Simulation summary

HSE06 gives GeP2 (Pbam) a calculated electronic band gap of 1.6 eV.
r²SCAN+rVV10 gives CsTlCuCl4 (P21/m) a magnitude of m_s(Cu) with SOC of 0.57 μB.
HSE06 gives Eu3FeO6 (Cmc21) a calculated minimum direct energy gap of 3.22 eV.
r2SCAN predicts that LaYPdAu (Amm2) has an electronic density of states N(E_F) with SO coupling of 0.64 per eV per atom.
r2SCAN predicts that ScRu2Al2 (P4/mbm) has a zz component of the Sc electric-field-gradient tensor in its principal axis system of 6.89 ×10²¹ V/m², a η_Q(Sc) of 0.00, a Sc NQCC (absolute value) of 36.6 MHz, a highest zero-field quadrupole resonance frequency of the Sc nuclei of 7.85 MHz, a zz component of the Ru electric-field-gradient tensor in its principal axis system of 8.74 ×10²¹ V/m² and a η_Q(Ru) of 0.91.
r²SCAN+U predicts that InPuBr4 (C2/c) has a net magnetization of 0.8 Bohr magnetons per atom.
r2SCAN gives TiNb5 (C2/m) a number of electrons in occupied 3d states per Ti atom of 2.7, a centre of gravity of the occupied Ti 3d states with respect to the Fermi energy of -1.28 eV, a number of electrons in occupied 4d states per Nb atom of 4.3 and a centre of gravity of the occupied Nb 4d states with respect to the Fermi energy of -1.64 eV.
r2SCAN predicts that ScAuIn (P63/mmc) has a Sc 3d PDOS at E_F (states/eV/Sc atom) of 0.77, an Au 5d PDOS at E_F (states/eV/Au atom) of 0.085, an In 5s PDOS at E_F (states/eV/In atom) of 0.051 and an In 5p PDOS at E_F (states/eV/In atom) of 0.29.